| Crystal | Symmetry | Functional | Remark | Total magnetic moment per atom [μB per atom] |
|---|---|---|---|---|
| Y9C | C2221 | DFT-r2SCAN | - | 0.65 |
| Hf2SnO5 | Pnma | r2SCAN+rVV10 | - | 0.00 |
| V2O5 (vanadium(V) oxide) | C2/m | r2SCAN+U+rVV10 | - | 0.00 |
| Be3CrMo2N6 | Cm | DFT-r2SCAN | - | 0.00 |
| Sr3HfO5 | P2/c | DFT-r2SCAN | - | 0.00 |
| ErH2(BH4) | P-1 | r2SCAN+rVV10 | 4f moments left out | 0.00 |
| ScZrF7 | Imm2 | r2SCAN+rVV10 | - | 0.00 |
| Cu2FeAlO5 | P1 | r2SCAN+U | - | 0.00 |
| SrScZrAs3 | P21/m | DFT-r2SCAN | - | 0.00 |
| Cu5Co13O24 | C2 | r2SCAN+U | - | 0.00 |
| Mn3Ti2TcO9 | P3c1 | r2SCAN+U | - | 0.00 |
| Cu3InO6 | Ia-3 | DFT-r2SCAN | the magnetic order is undecided | 0.03 |
| Ca3CrO4 | Pmmm | DFT-r2SCAN | - | 0.00 |
| Cd4AlPTe4 | F-43m | r2SCAN+rVV10 | - | 0.00 |
| AgMg2(PO4)2 | I4cm | DFT-HSE06 | - | 0.00 |
| LaAl3 (lanthanum trialuminide) | Cmcm | DFT-r2SCAN | - | 0.00 |